First-principles data

r2SCAN+rVV10 predicts that amorphous boron calcium oxynitride (Ca/(B+Ca) = 0.37, N/(N+O) = 0.24) (remark: a learned potential made the glass) has a mean Born charge of B of 2.03 e, a mean Born charge of Ca of 2.38 e, a mean Born charge of N of -2.04 e and a mean Born charge of O of -1.78 e.